Calculated properties

wurtzite zinc oxide, Zn-site Cu complexed with Zn-site Mg, charge +1, spin 1, about C1 symmetry, nucleus: Zn with 4 O at 1.95 to 2.04 Å, 3.29 Å from the atom with the most spin
functional: HSE06
⁶⁷Zn quadrupolar coupling constant CQ: 11.5 MHz
asymmetry parameter η: 0.26
spin-up minus spin-down electron count in the atom's Voronoi cell: 0.003 electrons
s contribution to the site's PAW-sphere spin magnetisation: -0.002 electrons
l = 1 component of the spin population in the atom's PAW sphere: -0.001 electrons
d contribution to the site's PAW-sphere spin magnetisation: 0.007 electrons